First-principles data

Calculations on the oxygen–oxygen complex (Oᵢ–Oᵢ) in polar orthorhombic HfO₂ [Pca2₁] (-1 charge state, S = 1/2, symmetry close to C1) with hybrid DFT (HSE06) (remark: this charge is never the stable one; the electron may be partly the host's own) yield a net spin on all the Hf atoms of -0.01 electrons and a net spin on all the O atoms of 1.01 electrons.